Sn4Ni3 [#12], (001) surface plane, 5.1 Å thick / LDA (remark: doubtful: it includes the strain energy of another functional's geometry) / surface energy per unit area: 1.07 J m-2
ZnBeO2 [#122], (110) surface plane, 6.0 Å thick / LDA / ionization energy: 6.66 eV
AlGaIn2Se6 [#8] / LDA (remark: doubtful: it includes the strain energy of another functional's geometry) / formation energy from the elements: -0.54 eV/atom
AlGa5N3P3 [#156], C_N defect (next to 3 Al and 1 Ga), on 1 of 9 sublattice sites / PBE / calculated HOMO-LUMO gap: 0.000 eV